Q: What does r2SCAN give for Fr2RbAsF6 [Fm-3m]?
A: The electron DOS mass mde is 4.4 mₑ, the Nc at room temperature is 2.3e+20 cm^-3, the energy separation to the next conduction band is 0.33 eV, the hole effective mass mh* is 2.8 mₑ, the mdh* is 5.9 mₑ and the valence-band effective DOS at room temperature is 3.6e+20 cm^-3.

Q: What does r2SCAN+rVV10 give for orthorhombic NaAgHgCl₄ [Imma]?
A: The electron DOS mass mde is 0.35 mₑ, the Nc at room temperature is 5.2e+18 cm^-3, the energy separation to the next conduction band is 0.61 eV, the hole effective mass mh* is 3.4 mₑ, the mdh* is 9.1 mₑ and the valence-band effective DOS at room temperature is 6.9e+20 cm^-3.

Task: estimate the r2SCAN+U result for monoclinic ZnGaVO₄ [C2/m].
Answer: electron DOS mass mde 3.8 mₑ, Nc at room temperature 1.9e+20 cm^-3, energy separation to the next conduction band of the same spin 0.71 eV, hole effective mass mh* 11 mₑ, mdh* 16 mₑ and valence-band effective DOS at room temperature 1.6e+21 cm^-3

Q: What does r2SCAN+rVV10 give for C10H14Cl2N4OZn [P-1]?
A: The electron DOS mass mde is 9.5 mₑ, the Nc at room temperature is 7.4e+20 cm^-3, the energy separation to the next conduction band is 0.01 eV, the hole effective mass mh* is 19 mₑ, the mdh* is 17 mₑ and the valence-band effective DOS at room temperature is 1.7e+21 cm^-3.

Task: estimate the r2SCAN result for Ag9Si2O8(NO3) [P1].
Answer: electron DOS mass mde 0.59 mₑ, Nc at room temperature 1.1e+19 cm^-3, energy separation to the next conduction band 1.69 eV, hole effective mass mh* 6.4 mₑ, mdh* 9.3 mₑ and valence-band effective DOS at room temperature 7.1e+20 cm^-3

Task: estimate the r2SCAN+rVV10 result for trigonal KNaTcBr₆ [P-31c].
Answer: electron DOS mass mde 9.5 mₑ, Nc at room temperature 7.4e+20 cm^-3, energy separation to the next conduction band of the same spin 0.00 eV, hole effective mass mh* 13 mₑ, mdh* 13 mₑ and valence-band effective DOS at room temperature 1.1e+21 cm^-3

Q: What does r2SCAN+rVV10 give for triclinic ZnInCl₃ [P1]?
A: The electron DOS mass mde is 0.97 mₑ, the Nc at room temperature is 2.4e+19 cm^-3, the energy separation to the next conduction band is 0.14 eV, the hole effective mass mh* is 3.0 mₑ, the mdh* is 5.2 mₑ and the valence-band effective DOS at room temperature is 3e+20 cm^-3.

Task: estimate the r2SCAN result for alpha-CdCrO₄.
Answer: electron DOS mass mde 3.8 mₑ, Nc at room temperature 1.8e+20 cm^-3, energy separation to the next conduction band 0.07 eV, hole effective mass mh* 1.6 mₑ, mdh* 1.5 mₑ and valence-band effective DOS at room temperature 4.7e+19 cm^-3

Task: estimate the r2SCAN result for tetragonal PbBiO₂At [I4mm].
Answer: electron DOS mass mde 0.56 mₑ, Nc at room temperature 1e+19 cm^-3, energy separation to the next conduction band 1.94 eV, hole effective mass mh* 0.62 mₑ, mdh* 3.7 mₑ and valence-band effective DOS at room temperature 1.8e+20 cm^-3

Task: estimate the r2SCAN result for rhombohedral Li₈ThO₆ [R-3].
Answer: electron DOS mass mde 0.70 mₑ, Nc at room temperature 1.5e+19 cm^-3, energy separation to the next conduction band 0.95 eV, hole effective mass mh* 3.1 mₑ, mdh* 7.6 mₑ and valence-band effective DOS at room temperature 5.2e+20 cm^-3

Task: estimate the r2SCAN+U result for rhombohedral Li₂Ni₃AsO₈ [R-3].
Answer: electron DOS mass mde 9.1 mₑ, Nc at room temperature 6.9e+20 cm^-3, energy separation to the next conduction band of the same spin 0.01 eV, energy of the opposite-spin conduction band minimum above the CBM 1.38 eV, hole effective mass mh* 2.1 mₑ and mdh* 2.5 mₑ

Q: What does r2SCAN+rVV10 give for Li2PbRuCl8 [P-1]?
A: The electron DOS mass mde is 8.1 mₑ, the Nc at room temperature is 5.7e+20 cm^-3, the energy separation to the next conduction band of the same spin is 0.14 eV, the hole effective mass mh* is 4.4 mₑ, the mdh* is 7.5 mₑ and the valence-band effective DOS at room temperature is 5.1e+20 cm^-3.

Q: What does r2SCAN give for monoclinic Sr₂CeCu₂S₅ [C2/m]?
A: The electron DOS mass mde is 22 mₑ, the Nc at room temperature is 2.6e+21 cm^-3, the energy separation to the next conduction band is 0.01 eV, the hole effective mass mh* is 1.6 mₑ, the mdh* is 2.5 mₑ and the valence-band effective DOS at room temperature is 1e+20 cm^-3.

Q: What does r2SCAN+rVV10 give for trigonal TlCdRhCl₆ [P312]?
A: The electron DOS mass mde is 2.2 mₑ, the Nc at room temperature is 7.9e+19 cm^-3, the energy separation to the next conduction band is 0.37 eV, the hole effective mass mh* is 2.6 mₑ, the mdh* is 5.0 mₑ and the valence-band effective DOS at room temperature is 2.8e+20 cm^-3.

Task: estimate the r2SCAN result for Na2Sc2TeS6 [C2/m].
Answer: electron DOS mass mde 5.1 mₑ, Nc at room temperature 2.9e+20 cm^-3, energy separation to the next conduction band 0.01 eV, hole effective mass mh* 1.2 mₑ, mdh* 5.3 mₑ and valence-band effective DOS at room temperature 3e+20 cm^-3

Q: What does r2SCAN give for trigonal RbPtIrO₆ [P312]?
A: The electron DOS mass mde is 3.0 mₑ, the Nc at room temperature is 1.3e+20 cm^-3, the energy separation to the next conduction band is 0.00 eV, the hole effective mass mh* is 11 mₑ, the mdh* is 15 mₑ and the valence-band effective DOS at room temperature is 1.5e+21 cm^-3.

Task: estimate the r2SCAN result for monoclinic K₃Sr₂RuO₆ [C2/m].
Answer: electron DOS mass mde 13 mₑ, Nc at room temperature 1.2e+21 cm^-3, energy separation to the next conduction band of the same spin 0.00 eV, hole effective mass mh* 8.7 mₑ, mdh* 15 mₑ and valence-band effective DOS at room temperature 1.5e+21 cm^-3

Task: estimate the r2SCAN result for monoclinic YAg₂ScS₄ [P2/m].
Answer: electron DOS mass mde 3.0 mₑ, Nc at room temperature 1.3e+20 cm^-3, energy separation to the next conduction band 0.03 eV, hole effective mass mh* 0.59 mₑ, mdh* 1.6 mₑ and valence-band effective DOS at room temperature 5.1e+19 cm^-3

Q: What does r2SCAN+rVV10 give for monoclinic CH₈AsN₃O₄ [P2₁/c]?
A: The electron DOS mass mde is 0.67 mₑ, the Nc at room temperature is 1.4e+19 cm^-3, the energy separation to the next conduction band is 0.45 eV, the hole effective mass mh* is 29 mₑ, the mdh* is 11 mₑ and the valence-band effective DOS at room temperature is 9.8e+20 cm^-3.

Q: What does r2SCAN give for rhombohedral CsNa₂Cu₃As₂ [R-3m]?
A: The electron DOS mass mde is 0.23 mₑ, the Nc at room temperature is 2.7e+18 cm^-3, the energy separation to the next conduction band is 1.32 eV, the hole effective mass mh* is 0.49 mₑ, the mdh* is 0.96 mₑ and the valence-band effective DOS at room temperature is 2.4e+19 cm^-3.

Task: estimate the r2SCAN+rVV10 result for monoclinic Tl₃Sr₂UTe₆ [C2/m].
Answer: electron DOS mass mde 6.7 mₑ, Nc at room temperature 4.3e+20 cm^-3, energy separation to the next conduction band of the same spin 0.03 eV, hole effective mass mh* 1.8 mₑ, mdh* 1.8 mₑ and valence-band effective DOS at room temperature 5.9e+19 cm^-3

Task: estimate the r2SCAN+rVV10 result for Rb5CmO4 [Pmmn].
Answer: electron DOS mass mde 0.47 mₑ, Nc at room temperature 8.1e+18 cm^-3, energy separation to the next conduction band of the same spin 1.47 eV, hole effective mass mh* 15 mₑ, mdh* 10 mₑ and valence-band effective DOS at room temperature 8.1e+20 cm^-3

Task: estimate the r2SCAN result for LiAlSiO4·H2O [Pna21].
Answer: electron DOS mass mde 0.52 mₑ, Nc at room temperature 9.3e+18 cm^-3, energy separation to the next conduction band 1.29 eV, hole effective mass mh* 7.6 mₑ, mdh* 11 mₑ and valence-band effective DOS at room temperature 8.8e+20 cm^-3

Task: estimate the r2SCAN+U result for triclinic Mo₂(PO₄)₃ [P1].
Answer: electron DOS mass mde 2.4 mₑ, Nc at room temperature 9.6e+19 cm^-3, energy separation to the next conduction band of the same spin 0.02 eV, energy of the opposite-spin conduction band minimum above the CBM 0.81 eV, hole effective mass mh* 5.0 mₑ and mdh* 3.8 mₑ